First-principles data

wurtzite gallium(III) nitride, substitutional Mn on the Ga site complexed with substitutional Li on the Ga site, charge 0, spin 1, about Cs symmetry, nucleus: Li with 4 N at 1.98 to 2.27 Å, part of the defect, 3.24 Å from the atom with the most spin
functional: PBEsol on HSE06 geometries
isotropic ⁷Li hyperfine coupling a: 0.46 MHz
axial ⁷Li hyperfine coupling b (A∥ = a + 2b): 0.85 MHz
quadrupole coupling eQVzz/h of ⁷Li: -0.25 MHz
net spin on the atom (in its Voronoi cell): 0.004 electrons

gaseous AlH2(OiPr), name: dihydrido(isopropoxo)aluminium
functional: binary-encounter-Bethe (BEB) theory on Hartree-Fock orbitals with an ωB97M-V threshold
remark: not checked against measurements
total electron-impact ionization cross section at 12 eV: 0.209 Å²

α-cristobalite SiO2(101) with 4.9 single silanols per nm², band of the O-H stretch of weakly hydrogen-bonded OH bonded to Si (one mode per cell) at the reacting site after the step Ga-O-H* + HfCl4 → Ga-O-HfCl3* + HCl (earlier: GaMe3 binds at O-H and loses Me as CH4, then H2O replaces the grafted group's Me with OH, releasing CH4 (twice)), 1.6 nm² cell
functional: r²SCAN+rVV10
remark: the product may have lower forms
mean length of the stretching bonds: 0.966 Å
Cartesian force constant between the bond's two atoms (along the bond): 48.2 eV/Å²
hydrogen-bond length from H to O: 2.45 Å

otherwise H-covered Si(110), reaction NH3(g) → NH2* + H* (dissociative adsorption) at two top atoms that face each other across a trough (bare Si and bare Si), 1.25 nm² cell
functional: RPBE//r²SCAN+rVV10
remark: r2SCAN+rVV10 missed its lab check on barriers
activation barrier (from the adsorbed state): 0.17 eV
transition-state energy (relative to the separated reactants): -1.00 eV
reverse barrier: 0.96 eV